Calculations on a surface Zr atom (bonded to 6 O, and to N of the adsorbate; 0.9 Å below the adsorbate-free surface's top heavy atom; one of 2 alike) beside intact adsorbed Hf(NMe2)4 on clean monoclinic ZrO<sub>2</sub>(-111) surface (θ = 0.75 nm⁻²) with HSE06 ΔSCF on r2SCAN+rVV10 geometries (remark: its lab check passed, but had no case like this; its calibration, in a metal, may not carry over; less sure for a transition metal in a compound) yield a core-level Zr 3d5/2 binding energy (from the vacuum level of the adsorbate-free surface, calibrated to one measured line) of 186.48 eV.